| Crystal | Symmetry | Functional | Magnetic moment [μB/atom] |
|---|---|---|---|
| Cu2CdPtO4 | Cmmm | r2SCAN+U | 0.00 |
| Ta4V5Cr3 | P-6m2, no. 187 | r²SCAN | 0.00 |
| Na2PtH4 | I4/mmm, no. 139 | r²SCAN | 0.00 |
| Mn3N | P6322, no. 182 | r²SCAN | 0.00 |
| Y3AlB | Pm-3m, no. 221 | r²SCAN | 0.00 |
| IrTe2 | C2/m | vdW-DF-cx | 0.00 |
| MnVF4 | P2/m, no. 10 | r2SCAN+U | 0.00 |
| AcSeS | Pnma, no. 62 | r²SCAN | 0.00 |
| Sn2TeSe | R3m, no. 160 | r2SCAN+rVV10 | 0.00 |
| Nb2S | P4/mmm | rev-vdW-DF2 | 0.00 |
| ZnZrTa2O8 | P-1 | r²SCAN | 0.00 |
| Sn2WS2 | P-6m2, no. 187 | vdW-DF-cx | 0.00 |
| Hf2SnGeO8 | I-42m, no. 121 | r²SCAN | 0.00 |
| Sn3As4 | P-43m, no. 215 | HSE | 0.00 |
| SrLa2O4 | Fd-3m, no. 227 | HSE | 0.00 |
| CdGaAlSiAs4 | I-4, no. 82 | r2SCANh | 0.00 |
| CaOs2O6 | P42/mnm, no. 136 | r²SCAN | 0.00 |
| Cu2Zn2SiS2Cl2 | I-4m2, no. 119 | HSE | 0.00 |
| Mg2SnO4 | Cmmm | r2SCAN+rVV10 | 0.00 |
| PbBi(OH)Te2·2H2O | Cm, no. 8 | optB86b-vdW | 0.00 |
| MoAlGe2 | P42/mnm, no. 136 | r²SCAN | 0.00 |
| Na7Ge3Se7 | P-1, no. 2 | r2SCAN+rVV10 | 0.00 |
| LiPt2Al4 | R-3m, no. 166 | r²SCAN | 0.00 |
| CsBi | P212121, no. 19 | r2SCAN+rVV10 | 0.00 |